[PBEsol on rescaled r2SCAN geometries] Al3Ti [I4/mmm], free-standing 2.97 nm thick (112) film, D022 structure, 13 atomic layers (remark: not checked against measurements): E − E_bulk per atom at 0 K = 0.110 eV per atom, energy relative to bulk, normalised to the nominal surface area (T = 0 K) = 1.68 J/m²
[r2SCAN] cubic indium(III) oxide, Ga(In)–C(O) complex, charge +4, C1 symmetry, local vibrational mode: the 2nd highest of 3 found about its light atoms (remark: its lab check passed, but had no case like this; the defect has a further local mode, which wasn't calculated): Δω_harm (¹²C→¹³C at defect C) = -31.0 1/cm
[RPBE at r2SCAN's lattice] 4H-SiC [P63mc], C on Si's site next to Mg on Si's site, 4H polytype, charge -2, C1 symmetry, local vibrational mode: the highest of 4, mostly of atoms other than the defect's C, in a phonon gap (remark: its lab check passed, but had no case like this): harmonic frequency ω = 715 1/cm
[r2SCAN with a full core hole] amorphous oxide of In and Zn in the atomic ratio 1:1, O atom (neighbours Zn at 1.96 Å (which has 4 O), In at 2.11 Å (5 O), In at 2.17 Å (4 O), In at 2.37 Å (6 O); 2.52 Å from the defect) at an O vacancy (charge +2; the missing O was bonded to 4 In; nearest metals In at 2.2 Å, In at 2.3 Å, In at 2.4 Å, In at 2.8 Å and Zn at 3.2 Å), 1 eV broadening, energies calibrated against the measured ZnO peak (remark: such values missed their lab check; a learned potential made the glass): O K-edge absorption onset at a cross section of 0.25 Mb = 531.52 eV, O K-edge absorption centroid position in the 528–548 eV window = 537.90 eV, position of the 1st of 3 absorption peaks at the O K edge = 534.1 eV, O K-edge XAS peak position (peak 2 of 3) = 536.3 eV, photon energy at the 3rd of 3 O K-edge absorption maxima = 540.6 eV
[LDA] Mg-Hf co-doped h-BN-like AlN (8.33% Mg, 8.33% Hf of cation sites), constrained to be planar, lattice-matched in plane to wurtzite (0001), biaxially strained by +1%, one SQS supercell (Al40Mg4Hf4N48) (remark: not checked against measurements): cell parameter a = 3.186 Å, lattice constant c = 4.368 Å
[r2SCAN+rVV10] hydroxylated (101) face of α-cristobalite SiO2 with 4.9 OH nm⁻² present as single silanols, band of the O-H stretch of hydrogen-bonded OH bonded to Hf and Si (one mode per cell) at the reacting site before the step O-HfBr3* + H → O-HfBr2* + HBr (earlier: HfBr4 binds at O-H and loses Br as HBr), 1.6 nm² supercell (remark: such values missed their lab check in r2SCAN+rVV10; rough for a hydrogen-bonded group): anharmonic vibrational frequency in the Morse approximation = 3296 1/cm
[HSE06 on r2SCAN geometries] amorphous multicomponent oxide with In, Ga and Zn cations in a mole ratio of 2:3:1, O atom (neighbours Ga at 1.87 Å (which has 4 O), In at 2.09 Å (4 O), In at 2.14 Å (5 O); 2.57 Å from the defect) at an O vacancy with one H 3.3 Å away (charge 0; as H on metal; the missing O was bonded to 2 In, 1 Ga and 1 Zn; the metals nearest to the vacant site are In at 1.9 Å, In at 2.0 Å, In at 2.6 Å, In at 2.8 Å and Ga at 3.4 Å) (remark: a learned potential made the glass; this form is never the stable one in HSE06): integrated s spin density within the atom's PAW sphere = 0.008 electrons, spin-up minus spin-down p occupancy of the atom's PAW sphere = 0.070 electrons
[r2SCAN] MoN [Pnma], interstitial O, most stable site, O takes a site of N and pushes that atom out, O next to 6 Mo and 4 N, host N displaced off the lattice sites, O taken from O2 gas (remark: not checked against measurements; the defect's cell may have distorted, which slightly raises its energy; the lowest interstitial has a host atom off its site, which may take a high barrier to reach; in the undisturbed crystal it would dissolve less, bind to vacancies much more strongly and perhaps move faster): solution energy E_sol excluding zero-point energy = 0.84 eV, solution energy E_sol including zero-point energy = 0.86 eV
[r2SCAN on HSE06 geometries] monoclinic hafnia [#14], Vac(O)–Sc(Hf) complex, charge +2, spin 1/2, on the O site with 3 Hf at a mean 2.08 Å, about C1 symmetry, nucleus: Hf with 7 O at 2.03 to 2.23 Å, 2.19 Å from the atom with the most spin (remark: the isotropic part lacks core polarization): isotropic hyperfine coupling constant of ¹⁷⁷Hf = -12.3 MHz, axial part (A∥ − A_iso)/2 of the ¹⁷⁷Hf hyperfine tensor = -0.25 MHz
[HSE06 on r2SCAN geometries] amorphous InGaZnO4 (cooled at 270 K/ps), O atom (bonded to 1 Ga and 3 Zn; 3.16 Å from the defect) at interstitial H (charge +1; as a hydroxyl; nearest metals Zn at 2.3 Å, Zn at 2.6 Å, In at 2.7 Å, Ga at 2.7 Å and Zn at 2.7 Å) (remark: such values missed their lab check; a learned potential made the glass): ¹⁷O quadrupole coupling constant (C_Q) = -2.38 MHz
[r2SCAN+rVV10] SiMe2(NMe2)2 adsorbed on bare wurtzite ZnO(10-10), non-dissociative adsorption, θ = 0.75 nm⁻²: shortest N-Zn bond length between adsorbate and surface = 2.15 Å, maximum adsorption-induced Si–N bond length change = 0.078 Å, maximum adsorption-induced C–N bond length change = 0.045 Å, maximum adsorption-induced Si–C bond length change = -0.023 Å
[ωB97M-V//ωB97X-D3(BJ)] gas-phase dissociation Mo(vtms)(CO)4 → Mo(vtms)(CO)3 + CO, vtms: vinyltrimethylsilane (remark: not checked against measurements; a structure keeps a stray imaginary mode): bond strength (BDE, 0 K) = 1.15 eV
[DD-PBE0 on HSE06 geometries] hexagonal gallium nitride, O(N)–Li(Ga) complex, charge +1, spin 1, about C1 symmetry, nucleus: Ga with 4 N at 1.92 to 1.95 Å, 1.95 Å from the atom with the most spin (remark: the isotropic part lacks core polarization): Fermi contact term for ⁶⁹Ga = -49.7 MHz, b(⁶⁹Ga) (axial hf term, A∥ = a + 2b) = 0.88 MHz
[RPBE//rev-vdW-DF2] Mo(C6H6)2 adsorbed on Mo(110) precovered with 4.6 O per nm², 1.75 nm² cell (remark: the same calculation in rev-vdW-DF2 missed its lab check on clean surfaces): adsorption energy, with more negative values meaning stronger binding = 0.08 eV
[HSE06] zinc-blende cadmium telluride, P(Cd) defect: 0–0 transition energy for hole capture starting from charge state 0 = 1.16 eV, Franck–Condon shift for hole capture at charge 0 = 0.81 eV, ⟨ħω⟩ (h⁺ capture, initial q = 0) = 16 meV, lower bound on the electron–phonon coupling strength (Huang–Rhys S) for hole capture at defect charge 0 = 51.6, classical activation barrier to radiationless hole capture at a centre of charge 0 = 0.04 eV
[r2SCAN+rVV10 with HSE06 band edges] rock-salt lead selenide, S(Se) defect (remark: this method missed its lab check): stable dopant charge state q (the only one) = 0.00 e